{"formula": "YGa3N4", "sg": "Pmm2", "xc": "GFN1-xTB (tight binding)", "remark": "without LO-TO splitting", "top zone-centre optical mode [cm⁻¹]": 604}
{"formula": "barium titanium arsenide BaTiAs2", "sg": "P63/mmc, hexagonal", "case": "+2.4% biaxial strain in the (0001) plane", "xc": "DFT (PBEsol)", "remark": "doubtful", "total energy per atom referenced to zero strain [meV/atom]": 6.918}
{"formula": "Hf3S3Se2Te", "sg": "P3m1, trigonal", "xc": "rVV10", "remark": "without LO-TO splitting", "top zone-centre optical mode [cm⁻¹]": 305}
{"formula": "Al5N2P3", "sg": "Imm2, orthorhombic", "xc": "PET-OMat-S (machine-learned potential)", "E_form [eV per atom]": -0.8}
{"formula": "intermetallic Ba2CuAl2", "sg": "R-3m, rhombohedral", "xc": "optB86b-vdW", "calculated E_g [eV]": 0.0}
{"formula": "BaSr3Bi2In2S10", "sg": "Cm", "xc": "DFT (PBEsol)", "static k value": 23}
{"formula": "GaIn3As3Sb", "sg": "Pm, monoclinic", "case": "-1.5% uniaxial strain along [001]", "xc": "SOGGA11", "total energy per atom referenced to zero strain [meV/atom]": 1.053, "uniaxial stress σ (positive in tension) [GPa]": -0.731}
{"formula": "cadmium mercury telluride Cd3HgTe4", "sg": "R3m, rhombohedral", "case": "+1.5% uniaxial strain along [1-100]", "xc": "PBEsol+D3(BJ)", "calculated min. direct gap [eV]": 0.353, "measured": "Cd0.75Hg0.25Te (alloy, F-43m): optical gap = 1.03 eV (film, electrodeposited, annealed at 300 C, optical absorption)"}
{"formula": "intermetallic MnSnAl", "sg": "P42/mmc, tetragonal", "xc": "HSE12s", "calculated E_g [eV]": 0.0}
{"formula": "strontium copper arsenide SrCuAs", "sg": "P63/mmc, hexagonal", "xc": "DFT (PBEsol)", "density of states within about 0.2 eV of the Fermi energy [states/eV per atom]": 0.111}
{"formula": "Pt2Cl5F3", "sg": "Cm, monoclinic", "xc": "r2SCAN meta-GGA", "bulk modulus [GPa]": 37}
{"formula": "Sn2AsTe", "sg": "R-3m, rhombohedral", "xc": "MACE-MPA-0 (machine-learned potential)", "bulk modulus [GPa]": 48}